[harmonic transition-state theory on rev-vdW-DF2] reaction Ni(tmeda)Cl2* + Si* → Ni(tmeda)Cl* + SiCl* on Ni/Si-terminated NiSi(010) (axes b < a < c), tmeda: tetramethylethylenediamine (remark: this method missed its lab check on barriers; a lower minimum lies just before the saddle; only an estimate, as no saddle converged; further bonds break past the saddle): log10 of the forward rate constant in s⁻¹ (200 °C, per site at unit coverages) = 11.5, log10 of the forward rate constant in s⁻¹ (300 °C, per site at unit coverages) = 11.8, log10 of the forward rate constant in s⁻¹ (400 °C, per site at unit coverages) = 11.9
[harmonic transition-state theory on r²SCAN+rVV10//rev-vdW-DF2] Al(CH3)2Cl2* → Al(CH3)Cl2* + CH3* on Al-terminated Ni2Al3(10-11) (remark: the same calculation in rev-vdW-DF2 missed its lab check on barriers): log10 of the forward rate constant in s⁻¹ (200 °C) = 7.5, log10 of the forward rate constant in s⁻¹ (300 °C) = 8.2, log10 of the forward rate constant in s⁻¹ (400 °C) = 8.6, log10 of the backward rate constant in s⁻¹ (300 °C, per site at unit coverages) = 1.8
[harmonic transition-state theory on r²SCAN+rVV10//rev-vdW-DF2] reaction Ru(EtCp)2* → Ru(EtCp)* + (EtCp)* on Ru(10-15) precovered with 1.2 (EtCp) per nm², surface cell area 1.69 nm² (remark: the same calculation in rev-vdW-DF2 missed its lab check on clean surfaces' barriers; an adsorbate's ring lies on the surface, and has nearly left its metal; an adsorbed state may be short-lived; the barrier may be far too high, as the path may not begin at the reactant's lowest pose; may be too fast, as any rise to the separated fragments isn't counted): log10 of the forward rate constant in s⁻¹ (200 °C) = 8.7, log10 of the forward rate constant in s⁻¹ (300 °C) = 9.4, log10 of the forward rate constant in s⁻¹ (400 °C) = 9.9
[harmonic transition-state theory on RPBE//rev-vdW-DF2] decomposition of surface-bound CH3CH2I to surface-bound CH3CHI and H on Mo(110) with 5.3 coadsorbed Br atoms per nm², surface cell area 1.12 nm² (remark: the layer rearranges into a higher form than its reference, and a lower one may exist; the path may rise further; only an estimate, as no saddle converged; further bonds break past the saddle; the reactant is unbound in this method, so this means little): log10 of the forward rate constant in s⁻¹ (200 °C) = -5.2, log10 of the forward rate constant in s⁻¹ (300 °C) = -1.9, log10 of the forward rate constant in s⁻¹ (400 °C) = 0.4
[harmonic transition-state theory on rev-vdW-DF2] acac-release step BH2OC(CH3)(CHC(CH3)(O))* ⟶ acac* + BH2* at the Rh(211) surface, acac: acetylacetonate (remark: this method missed its lab check on barriers; a lower, chelated state may have been missed): log10 of the forward rate constant in s⁻¹ (200 °C) = 4.7, log10 of the forward rate constant in s⁻¹ (300 °C) = 6.2, log10 of the forward rate constant in s⁻¹ (400 °C) = 7.3
[harmonic transition-state theory on optB88-vdW//rev-vdW-DF2] reaction Cu(P(CH3)3)(Cp)* + H* → Cu(P(CH3)3)* + CpH* on Al/Cu-terminated η2-CuAl(001) (axes b < c < a) (remark: the same calculation in rev-vdW-DF2 missed its lab check on barriers; the saddle is only one stage's, and another may be higher; DFT didn't follow the whole path): log10 of the forward rate constant in s⁻¹ (200 °C, per site at unit coverages) = 6.4, log10 of the forward rate constant in s⁻¹ (300 °C, per site at unit coverages) = 7.4, log10 of the forward rate constant in s⁻¹ (400 °C, per site at unit coverages) = 8.2, log10 of the backward rate constant in s⁻¹ (300 °C, per site at unit coverages) = 0.9
[harmonic transition-state theory on rev-vdW-DF2] reaction Ir(CH2CHCHCH2)(Cp)* + H* → Ir(CH2CHCHCH2)* + CpH* on Ir(100) (remark: this method missed its lab check on barriers; the path may rise further; only an estimate, as no saddle converged): log10 of the forward rate constant in s⁻¹ (200 °C, per site at unit coverages) = 4.1, log10 of the forward rate constant in s⁻¹ (300 °C, per site at unit coverages) = 5.6, log10 of the forward rate constant in s⁻¹ (400 °C, per site at unit coverages) = 6.6, log10 of the backward rate constant in s⁻¹ (300 °C, per site at unit coverages) = -24.1
[harmonic transition-state theory on rev-vdW-DF2] conversion of adsorbed H2O and adsorbed iodine into adsorbed HI and adsorbed OH on Pt(111) (remark: this method missed its lab check on barriers; probably too high; no saddle, and the path may rise further): log10 of the forward rate constant in s⁻¹ (200 °C, per site at unit coverages) = -9.5, log10 of the forward rate constant in s⁻¹ (300 °C, per site at unit coverages) = -5.6, log10 of the forward rate constant in s⁻¹ (400 °C, per site at unit coverages) = -2.8
[harmonic transition-state theory on r²SCAN+rVV10//rev-vdW-DF2] reaction Ni(iPr-amd)2* + H* → Ni(iPr-amd)* + HiPr-amd* on Si-terminated NiSi2(111), HiPr-amd: N,N'-diisopropylacetamidine, iPr-amd: N,N'-diisopropylacetamidinate (remark: the same calculation in rev-vdW-DF2 missed its lab check on barriers; the path may rise further; only an estimate, as no saddle converged): log10 of the forward rate constant in s⁻¹ (200 °C, per site at unit coverages) = -4.3, log10 of the forward rate constant in s⁻¹ (300 °C, per site at unit coverages) = -1.4, log10 of the forward rate constant in s⁻¹ (400 °C, per site at unit coverages) = 0.7, log10 of the backward rate constant in s⁻¹ (300 °C, per site at unit coverages) = -16.4
[harmonic transition-state theory on optB88-vdW//rev-vdW-DF2] H2* → 2 H* on Al/Ir-terminated IrAl(110) with 8.8 CH3 per nm² preadsorbed, surface cell area 1.02 nm² (remark: the same calculation in rev-vdW-DF2 missed its lab check on clean surfaces' barriers; the barrier may be too low, as DFT didn't follow the whole path): log10 of the forward rate constant in s⁻¹ (200 °C) = -5.4, log10 of the forward rate constant in s⁻¹ (300 °C) = -2.8, log10 of the forward rate constant in s⁻¹ (400 °C) = -1.0, log10 of the backward rate constant in s⁻¹ (300 °C, per site at unit coverages) = -3.4, log10 of the reaction probability per collision from the gas (300 °C, if the layer doesn't block it) = -14.3
[harmonic transition-state theory on RPBE//rev-vdW-DF2] the reaction TiF4* + H* → TiF3* + HF* on Al-terminated γ-TiAl(110) precovered with 8.8 H per nm², 1.37 nm² cell (remark: a lower path, on which other bonds change too, may exist; only an estimate, as no saddle converged; may be too fast, as any rise to the separated fragments isn't counted): log10 of the forward rate constant in s⁻¹ (200 °C, per site at unit coverages) = -11.7, log10 of the forward rate constant in s⁻¹ (300 °C, per site at unit coverages) = -7.2, log10 of the forward rate constant in s⁻¹ (400 °C, per site at unit coverages) = -4.1
[harmonic transition-state theory on r²SCAN+rVV10//rev-vdW-DF2] reaction Co(tmeda)Cl2* → CoCl2* + tmeda* on Co/Si-terminated CoSi2(110), tmeda: tetramethylethylenediamine (remark: the same calculation in rev-vdW-DF2 missed its lab check on barriers; the path may rise further; only an estimate, as no saddle converged): log10 of the forward rate constant in s⁻¹ (200 °C) = 10.5, log10 of the forward rate constant in s⁻¹ (300 °C) = 11.1, log10 of the forward rate constant in s⁻¹ (400 °C) = 11.5, log10 of the backward rate constant in s⁻¹ (300 °C, per site at unit coverages) = 8.0, log10 of the reaction probability per collision from the gas (300 °C) = 0.0